Simulation summary

[HSE06 hybrid DFT] SrCaPdGa (C2): density of states within about 0.4 eV of the Fermi level = 0.492 states/eV per atom
[optPBE-vdW] SnCu2AgSe4 (I-42m, #121), Bi(Sn) center, 1 in 4: density of states within about 0.4 eV of the Fermi level = 0.516 states/eV per atom
[r2SCAN meta-GGA] RuMnP4 (P2/m, #10): density of states within about 0.4 eV of the Fermi level = 0.266 states/eV per atom, spin polarisation near the Fermi level = -81.57 %, largest spin moment on one atom = 1.244 μB
[r2SCAN meta-GGA] PdMg11Ca (P-1, #2), He(i)[0] center, 26-atom cell: density of states within about 0.4 eV of the Fermi level = 0.438 states/eV per atom